Q: What does r2SCAN give for Fe6GaSb3 (R3m)?
A: The shear elastic modulus is 51 GPa and the tensile modulus is 129 GPa.

Q: What does r2SCAN+rVV10 give for tetragonal Rh4CsGe3 (P4/nmm)?
A: The shear elastic modulus is 30 GPa and the tensile modulus is 77 GPa.

Q: What does r2SCAN give for hexagonal Ga2Ta2C (P63/mmc)?
A: The shear elastic modulus is 93 GPa and the tensile modulus is 235 GPa.

Task: estimate the r2SCAN result for orthorhombic InCuPtNi (Pmmm).
Answer: shear elastic modulus 68 GPa and tensile modulus 180 GPa

Q: What does r2SCAN give for triclinic Ca15Ge8SiO32 (P1)?
A: The shear elastic modulus is 46 GPa and the tensile modulus is 117 GPa.

Q: What does r2SCAN+rVV10 give for tetragonal GaRbTe2 (I4/mcm)?
A: The shear elastic modulus is 14 GPa and the tensile modulus is 35 GPa.

Q: What does r2SCAN+D4 give for monoclinic Ge2Si5H2 (Pm)?
A: The shear elastic modulus is 17 GPa and the tensile modulus is 41 GPa.

Q: What does r2SCAN+rVV10 give for rhombohedral In3Se4 (R-3m)?
A: The shear elastic modulus is 20 GPa and the tensile modulus is 51 GPa.

Q: What does PBEsol give for hexagonal Ni3CaB2 (P6/mmm)?
A: The shear elastic modulus is 91 GPa and the tensile modulus is 234 GPa.

Task: estimate the r2SCAN result for KGaS2 (I-42d).
Answer: shear elastic modulus 14 GPa and tensile modulus 36 GPa

Q: What does r2SCAN+rVV10 give for hexagonal H2SiCO (P-62m)?
A: The shear elastic modulus is 14 GPa and the tensile modulus is 35 GPa.

Task: estimate the r2SCAN result for monoclinic CoGeAs (P21/c).
Answer: shear elastic modulus 75 GPa and tensile modulus 189 GPa

Q: What does r2SCAN give for trigonal Ac2O2S (P-3m1)?
A: The shear elastic modulus is 48 GPa and the tensile modulus is 122 GPa.

Q: What does PBEsol give for B20 rhenium monosilicide?
A: The shear elastic modulus is 103 GPa and the tensile modulus is 274 GPa.

Task: estimate the r2SCAN result for trigonal SrLi2O2 (P-3m1).
Answer: shear elastic modulus 54 GPa and tensile modulus 133 GPa

Task: estimate the PBEsol result for hexagonal AgTiHf11Mg11B48 (P6/mmm).
Answer: shear elastic modulus 133 GPa and tensile modulus 324 GPa